Computed values

PET-OMat-S (machine-learned potential) run on SrZnOsO4 (I4mm), at 3 GPa finished: average volume per atom = 13.1 Å3/atom
PBEsol run on stannite Cu2MnSnS4 (I-42m), +1.5% biaxial strain in the (001) plane finished: average volume per atom = 19.8 Å3/atom
PBEsol run on TaNbN2 (P-6m2), ordering with P-6m2 symmetry, 25% of pairs unlike finished: average volume per atom = 10.4 Å3/atom
PBE run on HfZrO4 (P-4m2) finished: average volume per atom = 11.5 Å3/atom